Computed values

| formula | symmetry | theory | remark | result |
|---|---|---|---|---|
| orthorhombic HfZrSi | Fmmm, #69 | DFT (r2SCAN) | - | C_abs/V of a small sphere in water (400–700 nm) 14 μm²/μm³; C_abs/V of a small sphere in water (700–1350 nm) 4.9 μm²/μm³ |
| cubic Fe₂NbGe | Fm3̄m, #225 | DFT (r2SCAN) | metallic, and in good metals electrons carry most of the heat | B/G ratio 1.96; vl 5.81 km s⁻¹; shear-wave speed cs 3.20 km s⁻¹; Debye velocity 3.57 km s⁻¹; Debye temperature θD 450 K; κL,min 1.2 W m⁻¹ K⁻¹ |
| monoclinic KCuScF₆ | C2, #5 | DFT (r2SCAN) | - | atomic volume 16.0 Å^3/atom |
| orthorhombic Ca₂Au₃Al₅ | Cmc2₁, #36 | DFT (r2SCAN) | - | (ρλ)_max (worst transport axis) 57.4 ×10⁻¹⁶ Ω m² |
| monoclinic Ag₆ZnAl₅ | C2/m, #12 | DFT (r2SCAN) | - | Bader partial charge averaged over Ag sites -0.73 e; Bader partial charge averaged over Zn sites 0.11 e; Bader partial charge averaged over Al sites 0.86 e |
| cubic Sn₆SiO₈ | F4̄3m, #216 | r²SCAN shifted to the HSE06 gap | - | α_direct at λ = 589 nm 0.00 per μm; ideal solar conversion efficiency of a 0.5 micron thick PV cell without phonon-assisted absorption 6.6 % |
| tetragonal HfPdAl₂ | P4/mmm, #123 | DFT (r2SCAN) | - | shortest Pd–Al bond length 2.63 Å; shortest Hf–Al bond length 2.95 Å |
| trigonal Ti₃NbGa₂ | P3̄m1, #164 | DFT (r2SCAN) | - | net magnetic moment μ 0.00 Bohr magnetons per atom |
| tetragonal Sc₄Ir₃Ga | P4/mmm, #123 | DFT (r2SCAN) | - | shortest Sc–Ir bond length 2.79 Å; shortest Sc–Ga bond length 2.82 Å |
| orthorhombic SrMg₄Ga₂ | Cmmm, #65 | DFT (r2SCAN) | - | formation enthalpy -0.27 eV/atom |
| La3Mg3TlIn2 | P-62m | DFT (r2SCAN) | - | main component Vzz of the EFG tensor at La 10.4 ×10²¹ V/m²; La quadrupolar asymmetry parameter ηQ 0.79; magnitude of the La quadrupole coupling constant 52.0 MHz; La NQR frequency ν_NQR (highest line) 10.4 MHz; main component Vzz of the EFG tensor at Mg -0.46 ×10²¹ V/m²; Mg quadrupolar asymmetry parameter ηQ 0.36 |
| rhombohedral Cs₂PuTa₃O₁₂ | R3̄m, #166 | r²SCAN+U | - | Bader partial charge averaged over Cs sites 0.92 e; Bader partial charge averaged over Pu sites 2.83 e; Bader partial charge averaged over Ta sites 3.06 e; Bader partial charge averaged over O sites -1.15 e |
| (C4H6O2N2)(C2H2O4)·2H2O | P-1 | r²SCAN with spin–orbit coupling | - | spin splitting of the valence band 0.00 meV; valence-band spin-splitting coefficient α 0.00 eV Å; conduction band spin-splitting energy 0.00 meV; SOC-induced spin-splitting parameter α (conduction band) 0.00 eV Å |
| monoclinic C₁₂H₂₄CaCl₂N₆O₇ | C2, #5 | r²SCAN+rVV10 | - | C46 -2.6 GPa |
| rhombohedral rubidium germanium tribromide | R3m, #160 | r²SCAN+rVV10 | - | 4p orbital population per Rb atom (occupied states) 6.0; centroid of the occupied Rb 4p PDOS (E_VBM = 0) -11.83 eV; 4s orbital population per Ge atom (occupied states) 1.9; centroid of the occupied Ge 4s PDOS (E_VBM = 0) -7.44 eV; 4p orbital population per Ge atom (occupied states) 1.8; 4p orbital population per Br atom (occupied states) 5.4 |
| monoclinic Cs₃Ce₂YSe₆ | C2/m, #12 | hybrid DFT (HSE06) | - | theoretical bandgap energy 2.83 eV |
| cubic ScTiCoNi | F4̄3m, #216 | r²SCAN with spin–orbit coupling | - | mL(Sc) with spins along the a direction -0.004 μB; mL(Co) with spins along the a direction 0.042 μB; mL(Ni) with spins along the a direction 0.035 μB |
| tetragonal La₄YAg | P4/mmm, #123 | DFT (r2SCAN) | - | shortest La–Ag bond length 3.30 Å; shortest La–Y bond length 3.73 Å |
| tetragonal Ag₂BeSiSe₄ | I4̄, #82 | r²SCAN with spin–orbit coupling | - | spin splitting of the valence band 42 meV; valence-band spin-splitting coefficient α 0.47 eV Å; conduction band spin-splitting energy 0.00 meV |
| Sc2W3Si4 | P21/c | DFT (r2SCAN) | - | imaginary part of the interband dielectric function at 3 eV 15; imaginary part of the interband dielectric function at 5 eV 9.9 |
| Sr2FeHfO6 | Fm-3m | r²SCAN+U | - | C_abs/V of a small sphere in water (400–700 nm) 4.3 μm²/μm³; C_abs/V of a small sphere in water (700–1350 nm) 26 μm²/μm³ |
| orthorhombic Ta₆Cr₅Al | Immm, #71 | DFT (r2SCAN) | - | orbital-resolved DOS at EF for Ta 5d (eV⁻¹ per Ta atom) 0.41; orbital-resolved DOS at EF for Cr 3d (eV⁻¹ per Cr atom) 1.02; orbital-resolved DOS at EF for Al 3p (eV⁻¹ per Al atom) 0.31 |
| ScZnGa4 | Immm | DFT (r2SCAN) | - | width of the hyperbolic region 0.00 eV; interband ε2 averaged over 800–2500 nm 62 |
| Ce4MgTi3O12 | P-1 | r²SCAN+U | - | mean Ce Bader volume 17.0 Å3; mean Mg Bader volume 4.5 Å3; mean Ti Bader volume 7.4 Å3; mean O Bader volume 12.6 Å3 |